First-principles data

r2SCAN predicts that the recoil ejection of Ir from the surface of pristine iridium (100) surface (topmost Ir atom kicked along the outward surface normal, bonded by 8 Ir-Ir bonds, 1.18 nm² supercell, T = 0 K) has a mean length of its Ir-Ir bonds to the surface (before the kick) of 2.68 Å, a Bader charge of the kicked Ir (before the kick) of -0.06 e and a mean Bader charge of the Ir bonded to it (before the kick) of 0.01 e.